First-principles data

Task: estimate the DFT (r2SCAN) result for KLaHf2O6 [Fm-3m, no. 225].
Answer: lattice parameter a 8.219 Å, calculated density 7.549 g/cm^3, average distance from each atom to its closest neighbor 2.225 Å, smallest first-neighbour distance of oxygen 2.055 Å and maximum first-shell O–neighbour separation r_max 2.055 Å

As measured, Mo (Im-3m) at ambient pressure has a density of 10.22 g/cm³ (at STP). As measured, Mo (bcc, Im-3m) at ambient pressure has a = 3.15 Å (298 K).
Q: What does DFT (r2SCAN) give for Mo (at 4.5 GPa)?
A: The lattice parameter a is 3.137 Å, the calculated density is 10.33 g/cm^3, the average distance from each atom to its closest neighbor is 2.716 Å, the smallest first-neighbour distance of molybdenum is 2.716 Å, the maximum first-shell Mo–neighbour separation r_max is 2.716 Å and the volumetric strain is -1.578 %.

Q: What does DFT (r2SCAN) give for KScSn2O6 [Amm2, no. 38] (at 8 GPa)?
A: The lattice parameter a is 7.944 Å, the unit cell dimension b is 5.551 Å, the c-axis lattice parameter is 5.727 Å, the calculated density is 5.490 g/cm^3, the average distance from each atom to its closest neighbor is 2.070 Å and the smallest first-neighbour distance of scandium is 2.030 Å.

Task: estimate the DFT-PBEsol result for BaCaCr2O6 [P4/mmm, no. 123] (-2% biaxial strain in the (001) plane) (remark: not the ground state).
Answer: lattice parameter a 3.752 Å, c-axis lattice parameter 7.745 Å, calculated density 5.748 g/cm^3, average distance from each atom to its closest neighbor 2.041 Å, smallest first-neighbour distance of calcium 2.624 Å and maximum first-shell Ca–neighbour separation r_max 2.653 Å

As measured, unstrained TiFe2 (MgZn2 type, P63/mmc) has a = 4.779, c = 7.761 Å (X-ray diffraction).
Task: estimate the DFT-PBE result for hexagonal Laves phase TiFe2 (+2.4% uniaxial strain along [0001]) (remark: doubtful).
Answer: lattice parameter a 4.736 Å, c-axis lattice parameter 7.939 Å, calculated density 6.873 g/cm^3, average distance from each atom to its closest neighbor 2.499 Å, smallest first-neighbour distance of iron 2.339 Å and maximum first-shell Fe–neighbour separation r_max 2.420 Å

Q: What does DFT-PBE give for ordered Hf0.375Ti0.625Si [Pm, no. 6] (+0.5% biaxial strain in the (001) plane)?
A: The lattice parameter a is 6.733 Å, the unit cell dimension b is 3.722 Å, the c-axis lattice parameter is 10.17 Å, the calculated density is 6.512 g/cm^3, the average distance from each atom to its closest neighbor is 2.526 Å and the smallest first-neighbour distance of titanium is 2.547 Å.

Task: estimate the PBE+D3(BJ) result for TiReS3Se [P3m1, no. 156].
Answer: lattice parameter a 3.293 Å, c-axis lattice parameter 11.75 Å, calculated density 6.158 g/cm^3, average distance from each atom to its closest neighbor 2.422 Å, smallest first-neighbour distance of sulfur 2.395 Å and maximum first-shell S–neighbour separation r_max 2.399 Å

Q: What does DFT-PBE give for KAu3S2 [C2/m, no. 12]?
A: The lattice parameter a is 19.24 Å, the unit cell dimension b is 4.474 Å, the c-axis lattice parameter is 8.711 Å, the calculated density is 6.795 g/cm^3, the average distance from each atom to its closest neighbor is 2.501 Å and the angle between the a and c axes of the conventional cell is 115.2 deg.

Task: estimate the DFT-PBE result for W2Mo8Ru4Co [P4_2/mnm, no. 136].
Answer: lattice parameter a 9.546 Å and c-axis lattice parameter 4.940 Å

Experiment gives Hf2Ge (I4/mcm) a = 6.574, c = 5.361 Å (CuAl2 type).
Q: What does DFT-PBE give for Hf2Ge [I4/mcm, no. 140]?
A: The lattice parameter a is 6.632 Å, the c-axis lattice parameter is 5.326 Å, the calculated density is 12.18 g/cm^3, the average distance from each atom to its closest neighbor is 2.780 Å, the smallest first-neighbour distance of hafnium is 2.838 Å and the maximum first-shell Hf–neighbour separation r_max is 3.545 Å.

Experiment gives unstrained WB (I41/amd) a density of 15.2 g/cm³ (298 K). Experiment gives unstrained WB (α-MoB type, tetragonal, I41/amd) a = 3.115, c = 16.92 Å.
Q: What does DFT (r2SCAN) give for α-WB [I41/amd] (-3% uniaxial strain along [001])?
A: The lattice parameter a is 3.160 Å, the c-axis lattice parameter is 16.40 Å, the calculated density is 15.79 g/cm^3, the average distance from each atom to its closest neighbor is 2.108 Å, the smallest first-neighbour distance of boron is 1.893 Å and the maximum first-shell B–neighbour separation r_max is 1.893 Å.

Q: What does DFT-PBE give for MnFe2Co4Ni5 [Pmm2, no. 25]?
A: The lattice parameter a is 3.534 Å, the unit cell dimension b is 3.553 Å, the c-axis lattice parameter is 10.67 Å, the calculated density is 8.626 g/cm^3, the average distance from each atom to its closest neighbor is 2.494 Å and the smallest first-neighbour distance of nickel is 2.487 Å.

Task: estimate the DFT (r2SCAN) result for ordered Ge1.5Si1.5N4 [P31c, no. 159] (+2% biaxial strain in the (0001) plane).
Answer: lattice parameter a 8.117 Å, c-axis lattice parameter 5.723 Å, calculated density 4.212 g/cm^3, average distance from each atom to its closest neighbor 1.775 Å, smallest first-neighbour distance of nitrogen 1.744 Å and maximum first-shell N–neighbour separation r_max 1.887 Å

Task: estimate the PBE+U result for BaMnGe3O9 [P-6c2, no. 188].
Answer: lattice parameter a 6.845 Å and c-axis lattice parameter 10.16 Å

Q: What does DFT (r2SCAN) give for CdZn3S2Te2 [Cmm2, no. 35]?
A: The lattice parameter a is 8.280 Å, the unit cell dimension b is 8.372 Å, the c-axis lattice parameter is 5.833 Å, the calculated density is 5.157 g/cm^3, the average distance from each atom to its closest neighbor is 2.470 Å and the smallest first-neighbour distance of sulfur is 2.382 Å.

Q: What does rev-vdW-DF2 give for Sn2Ti2SSe7 [P3m1]?
A: The lattice parameter a is 3.691 Å, the calculated density is 5.344 g/cm^3, the average distance from each atom to its closest neighbor is 2.627 Å, the smallest first-neighbour distance of tin is 2.698 Å and the maximum first-shell Sn–neighbour separation r_max is 2.700 Å.

When unstrained ScAlO3 (perovskite, Pnma) is measured, the density is 4.28 g/cm³.
Q: What does DFT-PBEsol give for ScAlO3 [C2/m] (-1.6% biaxial strain in the (001) plane)?
A: The lattice parameter a is 12.39 Å, the unit cell dimension b is 3.066 Å, the c-axis lattice parameter is 5.898 Å, the calculated density is 3.630 g/cm^3, the average distance from each atom to its closest neighbor is 1.823 Å and the smallest first-neighbour distance of scandium is 2.027 Å.

Q: What does DFT-PBE give for V8CN [P4/mmm] (at 3 GPa)?
A: The lattice parameter a is 3.935 Å, the c-axis lattice parameter is 7.850 Å, the calculated density is 5.923 g/cm^3, the average distance from each atom to its closest neighbor is 2.123 Å, the smallest first-neighbour distance of carbon is 1.968 Å and the maximum first-shell C–neighbour separation r_max is 1.979 Å.

Q: What does DFT-PBEsol give for CuMn2BiSe4 [Cm, no. 8] (-2% uniaxial strain along [010])?
A: The lattice parameter a is 14.06 Å, the unit cell dimension b is 4.037 Å, the c-axis lattice parameter is 6.708 Å, the calculated density is 6.099 g/cm^3, the average distance from each atom to its closest neighbor is 2.451 Å and the smallest first-neighbour distance of copper is 2.379 Å.

Q: What does PBE+D3(BJ) give for ordered Mo0.75W0.25S2 [Imm2, no. 44]?
A: The lattice parameter a is 3.150 Å, the unit cell dimension b is 24.16 Å, the c-axis lattice parameter is 5.456 Å, the calculated density is 5.823 g/cm^3, the average distance from each atom to its closest neighbor is 2.400 Å and the smallest first-neighbour distance of molybdenum is 2.399 Å.

Task: estimate the PBE+D3(BJ) result for ordered GaSe0.75S0.25 [P3m1, no. 156] (-1% uniaxial strain along [1-100]).
Answer: lattice parameter a 3.712 Å, c-axis lattice parameter 15.79 Å, calculated density 4.799 g/cm^3, average distance from each atom to its closest neighbor 2.438 Å, smallest first-neighbour distance of gallium 2.384 Å and maximum first-shell Ga–neighbour separation r_max 2.470 Å

Task: estimate the DFT-PBE result for Sr2TaSnO6 [P4/mmm, no. 123] (at 4.5 GPa).
Answer: lattice parameter a 4.094 Å, c-axis lattice parameter 8.226 Å, calculated density 6.877 g/cm^3, average distance from each atom to its closest neighbor 2.185 Å and volumetric strain -3.508 %

Q: What does PBE+U give for Eu2Co12P7 [P-6]?
A: The lattice parameter a is 9.104 Å and the c-axis lattice parameter is 3.593 Å.

Q: What does DFT-PBE give for Pb4Ti2Sb2O13 [Imm2, no. 44] (-0.75% biaxial strain in the (100) plane)?
A: The lattice parameter a is 7.465 Å, the unit cell dimension b is 7.421 Å, the c-axis lattice parameter is 10.51 Å, the calculated density is 7.847 g/cm^3, the average distance from each atom to its closest neighbor is 2.059 Å and the smallest first-neighbour distance of lead is 2.314 Å.

Q: What does DFT-PBE give for ordered Sc0.6In0.4N [R-3m, no. 166] (+1.5% biaxial strain in the (0001) plane)?
A: The lattice parameter a is 3.313 Å, the c-axis lattice parameter is 39.04 Å, the calculated density is 5.834 g/cm^3, the average distance from each atom to its closest neighbor is 2.294 Å, the smallest first-neighbour distance of scandium is 2.273 Å and the maximum first-shell Sc–neighbour separation r_max is 2.306 Å.

Task: estimate the r2SCAN+D3(BJ) result for Sn5ZnO6 [P4mm, no. 99].
Answer: lattice parameter a 3.819 Å, c-axis lattice parameter 14.10 Å, calculated density 6.098 g/cm^3 and average distance from each atom to its closest neighbor 2.161 Å

Task: estimate the PBE+U result for LiCo2F6 [P4_2nm, no. 102].
Answer: lattice parameter a 4.660 Å and c-axis lattice parameter 9.308 Å

Task: estimate the PBE+D3(BJ) result for MoW3S8 [R3m] (-2.25% biaxial strain in the (0001) plane).
Answer: lattice parameter a 6.171 Å, c-axis lattice parameter 18.28 Å, calculated density 7.471 g/cm^3, average distance from each atom to its closest neighbor 2.391 Å, smallest first-neighbour distance of sulfur 2.390 Å and maximum first-shell S–neighbour separation r_max 2.396 Å

Q: What does DFT (r2SCAN) give for KLiNb2O6 [R3m, no. 160]?
A: The lattice parameter a is 5.759 Å, the calculated density is 3.500 g/cm^3 and the average distance from each atom to its closest neighbor is 1.926 Å.

Q: What does DFT-PBE give for HfZrNb2O8 [P-4m2, no. 115] (+3% biaxial strain in the (001) plane)?
A: The lattice parameter a is 3.693 Å, the c-axis lattice parameter is 10.19 Å, the calculated density is 6.968 g/cm^3, the average distance from each atom to its closest neighbor is 2.087 Å, the smallest first-neighbour distance of niobium is 2.074 Å and the maximum first-shell Nb–neighbour separation r_max is 2.077 Å.

Q: What does DFT (LDA) give for Zr5C3Si2 [C2/m, no. 12] (at 3 GPa)?
A: The lattice parameter a is 5.649 Å, the unit cell dimension b is 3.262 Å, the c-axis lattice parameter is 16.08 Å, the calculated density is 6.189 g/cm^3 and the average distance from each atom to its closest neighbor is 2.367 Å.

Task: estimate the DFT-PBEsol result for MnCoGa2 [I4/mmm, no. 139].
Answer: lattice parameter a 3.875 Å, c-axis lattice parameter 6.605 Å, calculated density 8.480 g/cm^3, average distance from each atom to its closest neighbor 2.546 Å, smallest first-neighbour distance of cobalt 2.546 Å and maximum first-shell Co–neighbour separation r_max 2.740 Å